| crystal | case | theory | remark | average interatomic distance in the bonds that stretch [Å] |
|---|---|---|---|---|
| amorphous SiO2 slab bearing 4.1 OH per square nanometer of surface | band of the antisymmetric C-H stretch of CH2 bonded to two C (2 modes per cell) at the reacting site after the step O-H* + SiMe3(NC4H8) → O-SiMe2(NC4H8)* + CH4, 1.5 nm² cell | rev-vdW-DF2 | one small patch, and a learned potential made the glass; the product may have lower forms | 1.101 |